DFT results

crystal  space group  case  functional  remark  result
LaAg4Al2  I4/mmm  -  r2SCAN meta-GGA  -  density of states within about 0.2 eV of the Fermi energy 0.397 states/eV per atom
LaTi2AlC  P4/mmm  -  DFT (PBEsol)  -  density of states within about 0.2 eV of the Fermi energy 0.942 states/eV per atom; VRH shear modulus G 51.74 GPa; VRH-averaged elastic modulus E 133.2 GPa; elastic constant C11 206.2 GPa; elastic constant C12 90.32 GPa; elastic constant C13 32.90 GPa
NiAuIn  Imma  -  rVV10  -  density of states within about 0.2 eV of the Fermi energy 0.479 states/eV per atom
ε-Ag3Sn  Pmmn  uniaxial strain ∥ [010]: -1.5%  r2SCAN meta-GGA  doubtful  density of states within about 0.2 eV of the Fermi energy 0.254 states/eV per atom
Li2MgCd  Fm-3m  on the lattice of Li2MgIn  LAK  -  density of states within about 0.2 eV of the Fermi energy 0.337 states/eV per atom; mean carrier speed at the Fermi energy 10.48 10⁵ m/s
PdAuCu2  R3m  -  r2SCAN meta-GGA  -  density of states within about 0.2 eV of the Fermi energy 0.368 states/eV per atom; mean carrier speed at the Fermi energy 7.986 10⁵ m/s
Sr2Au3Ge  R-3m  under biaxial strain of +1.5% in the (0001) plane  DFT-LDA  -  density of states within about 0.2 eV of the Fermi energy 0.407 states/eV per atom
CdSn4O5  I-4m2  -  DFT (PBEsol)  -  density of states within about 0.2 eV of the Fermi energy 0.227 states/eV per atom